Simulation summary

## W (No. 229), Cl randomly substituted for W, c = 6.0/100 per lattice site
DFT (PBEsol) results
remark: many defects may have changed form on relaxing
root mean square deviation (RMSD) of atomic positions from the lattice sites: 0.16 Å
maximum principal strain of any cell against the equal-volume ideal crystal, uncertainty up to 2 percentage points: 0.1 %

## ZrN (Fm-3m), randomly placed B atoms on N sites, 2.9 per 100 lattice sites, or 6% of the N sites
DFT (PBEsol) results
root mean square deviation (RMSD) of atomic positions from the lattice sites: 0.02 Å
maximum principal strain of any cell against the equal-volume ideal crystal, uncertainty up to 2 percentage points: 0.2 %

## ScSi (Cmcm), antisite disorder, long-range order parameter 0.75, where 1 is ordered and 0 random
DFT (PBEsol) results
remark: the lattice partly rebuilt itself on relaxing; a cell changed shape, which a film might not allow; not fully relaxed
root mean square deviation (RMSD) of atomic positions from the lattice sites: 0.60 Å
maximum principal strain of any cell against the equal-volume ideal crystal, uncertainty up to 2 percentage points: 5.2 %

## Mo (No. 229), Ni randomly substituted for Mo, c = 12.0/100 per lattice site
DFT (PBEsol) results
root mean square deviation (RMSD) of atomic positions from the lattice sites: 0.07 Å
maximum principal strain of any cell against the equal-volume ideal crystal, uncertainty up to 2 percentage points: 0.5 %

## Al3Ti (I4/mmm), antisite disorder, D022 structure, long-range order parameter 0.00, where 1 is ordered and 0 random, begun with parallel moments
DFT (PBEsol) results
remark: a cell changed shape, which a film might not allow; relaxed without spin
root mean square deviation (RMSD) of atomic positions from the lattice sites: 0.08 Å
maximum principal strain of any cell against the equal-volume ideal crystal, uncertainty up to 2 percentage points: 7.6 %

## Al$_3$Sc (No. 221), Ag randomly substituted for Al, Al-site fraction 16%, overall site fraction 12.0/100
DFT (PBEsol) results
root mean square deviation (RMSD) of atomic positions from the lattice sites: 0.05 Å
maximum principal strain of any cell against the equal-volume ideal crystal, uncertainty up to 2 percentage points: 0.2 %

## Ir (No. 225), Sn randomly substituted for Ir, c = 12.0/100 per lattice site
DFT (PBEsol) results
root mean square deviation (RMSD) of atomic positions from the lattice sites: 0.08 Å
maximum principal strain of any cell against the equal-volume ideal crystal, uncertainty up to 2 percentage points: 0.2 %

## NiSi$_2$ (No. 225), Cu randomly substituted for Si, Si-site fraction 18%, overall site fraction 12.1/100
DFT (PBEsol) results
root mean square deviation (RMSD) of atomic positions from the lattice sites: 0.11 Å
maximum principal strain of any cell against the equal-volume ideal crystal, uncertainty up to 2 percentage points: 0.5 %